1. MgTe(11-20) [P63mc]/Bi2GeO5(100) [Cmc21] heterojunction: r²SCAN+rVV10 with HSE06 band edges valence band offset Ev(film) − Ev(substrate) 1.91 eV, conduction band offset Ec(film) − Ec(substrate) 1.49 eV